Calculated properties

Q: What does LDA give for chalcopyrite AgGaSe2?
A: The softest optical mode frequency at q = 0 (negative if unstable) is 28.50 cm^-1.

Task: estimate the GAM result for BiCa2IO6 (space group R3, No. 146).
Answer: static dielectric constant ε0 14

Task: estimate the r2SCAN+rVV10 result for HfO10V2W (space group P4, No. 75) (remark: doubtful).
Answer: effective mass of electrons 1.35 mₑ

Task: estimate the rVV10 result for Ga2In2Te5Se (space group Cm).
Answer: softest optical mode frequency at q = 0 (negative if unstable) 21.91 cm^-1

Task: estimate the r2SCAN result for CaCu4P2 (space group R-3m).
Answer: cell length a 3.994 Å, c lattice constant 22.37 Å, theoretical density 5.742 g cm⁻³, mean nearest-neighbour distance 2.424 Å, shortest P–neighbor distance in the first coordination shell 2.326 Å and maximum first-shell bond length around phosphorus 2.344 Å

Task: estimate the PET-MAD-S 1.6 (machine-learned potential) result for F2MgSr (space group R-3m, No. 166) (remark: without LO-TO splitting).
Answer: highest optical phonon frequency at Γ 356 cm^-1

Q: What does PBEsol give for As3Ga2In3P2 (space group C2, No. 5)?
A: The Hill shear modulus is 34.84 GPa, the Hill Young's modulus EH is 88.75 GPa, the Voigt-Reuss-Hill Poisson ratio ν_VRH is 0.274, the HV (empirical estimate) is 5.261 GPa and the isotropic aggregate VP is 4.647 km s⁻¹.

Task: estimate the PBEsol result for InSSe2Y (space group Cc, No. 9).
Answer: hole effective mass (harmonic mean over directions) 0.495 mₑ, Hill shear modulus 17.02 GPa, Hill Young's modulus EH 46.75 GPa, maximum zone-centre phonon frequency ω_max of the modelled cell 302.8 cm^-1, mixing energy relative to YInSe3 and YInS3 in the R3c structure 1.046 meV/atom and Voigt-Reuss-Hill Poisson ratio ν_VRH 0.373

Task: estimate the TM result for Cd3F8Mg (space group Immm, No. 71).
Answer: ΔHf -2.6 eV atom⁻¹

Task: estimate the vdW-DF2 result for FeGa3IrTi3 (space group P-6, No. 174) (remark: doubtful: it includes the strain energy of another functional's geometry).
Answer: mixing energy relative to Ti3Ir2Ga3 and Ti3Fe2Ga3 in the P-62m structure -11.42 meV/atom

Q: What does DD-r2SCANH give for MgIn2Te4 (space group P-42m)?
A: The computed min. direct gap is 1.869 eV.

Task: estimate the r2SCAN0 result for RbGaGe (space group P63/mmc).
Answer: computed min. direct gap 1.621 eV

Task: estimate the HSE06 result for MgSSe2Te2Zn4 (space group Cm, No. 8).
Answer: ΔHf -0.9 eV atom⁻¹

Q: What does SCAN give for CHf2InTa (space group P4/mmm, No. 123)?
A: The ΔHf is -0.4 eV atom⁻¹.

Task: estimate the r2SCAN result for Ag2CaLa (space group Fm-3m, No. 225).
Answer: atomic volume 26 Å³/atom

Task: estimate the r2SCAN result for GeNi3Si2 (space group P4mm, No. 99) (with the lattice vectors of PtNi3Si2).
Answer: mean nearest-neighbour distance 2.371 Å and mean distance between the germanium site and the 13 closest atoms 2.737 Å

Q: What does PBEsol give for MoTaW6 (space group Cmmm, No. 65)?
A: The intrinsic resistivity at 300 K is 4 μΩ·cm.

Q: What does rVV10 give for HfPtSSe3 (space group P3m1, No. 156)?
A: The ΔHf is -0.9 eV atom⁻¹.

Task: estimate the optPBE-vdW result for GeSb4Se7 (space group P-3m1).
Answer: softest optical mode frequency at q = 0 (negative if unstable) 15.38 cm^-1

Task: estimate the rVV10 result for Br2H5N (space group Imm2, No. 44) (at a pressure of 2 GPa).
Answer: computed band gap 4.2 eV

Task: estimate the HSE06 result for InO2Ta (space group R-3m, No. 166) (remark: without LO-TO splitting).
Answer: highest optical phonon frequency at Γ 491 cm^-1

Task: estimate the PET-OMat-S (machine-learned potential) result for NP5Sr9 (space group Cm, No. 8).
Answer: atomic volume 31 Å³/atom

Q: What does MS1 give for LiSTl (space group P3m1, No. 156) (sheared by +2.25% between the [0001] and [1-100] axes)?
A: The computed min. direct gap is 2.325 eV.

Task: estimate the EV93 result for GeO7Sc2Si (space group Cm, No. 8).
Answer: effective mass of electrons 2.61 mₑ

Q: What does r2SCAN give for MgTe3Zn2 (space group C2221, No. 20) (with the lattice vectors of CdZn2Te3)?
A: The computed band gap is 2.0 eV.

Task: estimate the PBE0 result for AlGaIn2O6 (space group P-6m2, No. 187) ((0001) in-plane biaxial strain of +0.8%).
Answer: computed band gap 4.1 eV

Task: estimate the r2SCAN+D3(BJ) result for Na2O4RbSb (space group I-42m, No. 121).
Answer: ΔHf -1.8 eV atom⁻¹

Q: What does HSE06 give for AlB4PSb4 (space group R3m, No. 160)?
A: The ΔHf is 0.3 eV atom⁻¹.

Q: What does mBEEF give for C4MoNbTa2 (space group P4/mmm, No. 123)?
A: The atomic volume is 11 Å³/atom.

Task: estimate the HSE06 result for α-BaHfO8P2 (under uniaxial strain of +1.5% in the [001] direction).
Answer: computed band gap 6.8 eV

Task: estimate the PBEsol result for Na3TaS2Se2 (space group Fmm2).
Answer: ΔHf -1.0 eV atom⁻¹

Task: estimate the PBEsol result for TiSi2C3 (space group Imm2).
Answer: softest optical mode frequency at q = 0 (negative if unstable) 210.7 cm^-1